First-principles data

When a (100) slab of molybdenum silicide MoSi [P4/nmm] (top layer MoSi, then MoSi) is calculated with DFT-r2SCAN, the vacuum work function is 4.12 eV.
When the (100) intermetallic Ca2Au2Pb surface [P4/mbm] (top layer a half layer of Pb, then Au) is calculated with DFT-r2SCAN, the vacuum work function is 3.85 eV.
When the (001) As1 Ni5 Te2 surface [I4/mmm] (top layer Te, then 2 Ni) is calculated with r2SCAN+rVV10, the vacuum work function is 4.31 eV.
When the (110) intermetallic TbCr4Al8 surface [I4/mmm] (top layer a half layer of Cr, then 2 Al) is calculated with DFT-r2SCAN, the vacuum work function is 4.28 eV.
We ran DFT-r2SCAN on the (110) intermetallic Y6Pt13Al4 surface [Im-3m] (top layer Pt, then 4 Pt) and found that its vacuum work function is 4.15 eV.
When a (001) slab of barium palladium silver antimonide Ba2Pd4AgSb3 [P-4m2] (top layer Ba, then Sb) is calculated with DFT-r2SCAN, the vacuum work function is 1.69 eV.
We ran DFT-r2SCAN on the (111) intermetallic TbCu4Ag surface [F-43m] (top layer Tb, then Cu) and found that its vacuum work function is 3.03 eV.
When the (100) surface of beta-LiAl [Fd-3m] (ending in LiAl over LiAl) is calculated with DFT-r2SCAN, the vacuum work function is 3.77 eV.
When a (101) slab of yttrium cobalt nickel silicide YCoNiSi2 [I-4m2] (top layer a half layer of Y, then Ni) is calculated with DFT-r2SCAN, the vacuum work function is 3.36 eV.
When the (111) Heusler Ni2TaGa surface (top layer Ga, then Ni) is calculated with DFT-r2SCAN, the vacuum work function is 4.62 eV.
We ran DFT-r2SCAN on a (110) slab of niobium silicide Nb3Si2 [P4/mbm] (top layer Si, then Nb) and found that its vacuum work function is 4.52 eV.
We ran DFT-r2SCAN on the (111) surface of Au2P3 [C2/m] (ending in P over P and Au) and found that its vacuum work function is 5.38 eV.
When the (101) surface of Sn3Ge [P-4m2] (ending in Sn over Sn and SnGe) is calculated with DFT-r2SCAN, the vacuum work function is 4.44 eV.
We ran DFT-r2SCAN on the (001) Ag3 F8 Se1 surface [C222] (top layer a half layer of AgF2, then Ag) and found that its vacuum work function is 6.71 eV.
When a (100) slab of barium nickel osmium oxide Ba2NiOsO6 [Fm-3m] (top layer a half layer of Ba2O2, then NiOsO4) is calculated with DFT-r2SCAN, the vacuum work function is 2.31 eV.
We ran DFT-r2SCAN on a (001) slab of strontium palladium silicide SrPdSi3 [I4mm] (top layer Sr, then Si) and found that its vacuum work function is 2.18 eV.
When the (110) cubic Laves phase YCo2 surface (top layer a half layer of Co, then YCo) is calculated with DFT-r2SCAN, the vacuum work function is 3.61 eV.
We ran DFT-r2SCAN on a (013) slab of strontium gold phosphide SrAu2P4 [Fddd] (top layer a half layer of SrAu2, then P) and found that its vacuum work function is 4.14 eV.
We ran DFT-r2SCAN on a (100) slab of samarium thallium carbide Sm3TlC [Pm-3m] (top layer Sm2C, then SmTl) and found that its vacuum work function is 3.19 eV.
We ran DFT-r2SCAN on the (10-14) C1 O1 Zr2 surface [R-3m] (top layer C1 O1 Zr2, then C1 O1 Zr2) and found that its vacuum work function is 2.15 eV.
When a (310) slab of niobium molybdenum antimonide Nb4MoSb4 [I4/m] (top layer Sb (out of NbSb), then Nb, Sb, Nb (out of NbSb) and Mo) is calculated with DFT-r2SCAN, the vacuum work function is 4.69 eV.
When the (100) surface of Pr2Pd2In [P4/mbm] (ending in half a plane of In over Pd) is calculated with DFT-r2SCAN, the vacuum work function is 3.70 eV.
We ran DFT-r2SCAN on the (110) surface of NiSb3 [Im-3] (ending in half a plane of Sb over 2 Sb) and found that its vacuum work function is 4.54 eV.
We ran DFT-r2SCAN on the (110) surface of SrLaGa3 [Cmcm] (ending in La over Sr) and found that its vacuum work function is 2.87 eV.
We ran DFT-r2SCAN on a (302) slab of TaO2 (tantalum(IV) oxide) [Pbca] (top layer 0.125 O (out of TaO2), then a half layer of TaO2, TaO1.875 (out of TaO2) and TaO2) and found that its vacuum work function is 4.22 eV.
We ran DFT-r2SCAN on the (010) ordered Ga0.75Al0.25 surface [Cmmm] (top layer 2 Ga, then GaAl) and found that its vacuum work function is 4.39 eV.
We ran DFT-r2SCAN on the (010) surface of BaRu2Ge2 [Fddd] (ending in Ge over BaRu2) and found that its vacuum work function is 3.83 eV.
When the (01-12) surface of Ti2AlC [R3m] (ending in Al over Ti) is calculated with DFT-r2SCAN, the vacuum work function is 3.81 eV.
As measured, Sr (Fm-3m) has a work function of 2.76 eV. When the (110) face-centered cubic strontium surface (top layer a half layer of Sr, then Sr) is calculated with DFT-r2SCAN, the vacuum work function is 2.63 eV.
When the (001) intermetallic Y5ScIn6 surface [Immm] (top layer Y, then YIn2) is calculated with DFT-r2SCAN, the vacuum work function is 3.57 eV.
When the (100) intermetallic UPd2Ga surface [Pnma] (top layer U, then Ga) is calculated with DFT-r2SCAN, the vacuum work function is 2.81 eV.
We ran DFT-r2SCAN on the (10-10) intermetallic TiNiGa surface [P-62m] (top layer Ga, then Ni) and found that its vacuum work function is 4.70 eV.